r2SCAN gives HoNiSn [Pnma, #62] a real relative permittivity (n² − k²) at 633 nm of 1.8 and an imaginary part of the dielectric constant at a wavelength of 633 nm of 16.

r2SCAN predicts that BaMg2Au2Ga2 [R-3m] has a resistivity × MFP, worst axis of 40.3 ×10⁻¹⁶ Ω m².